First-principles data

a collision-limit estimate on ωB97M-V//PBE0-D3(BJ) with Lindemann falloff predicts that the gas-phase reaction PtF2 → PtF + F (remark: not checked against measurements; spin-orbit coupling is treated only roughly) has an upper-limit log10 k (k in s⁻¹) at 300 °C with 100 Pa of N₂ as bath gas of -26.3.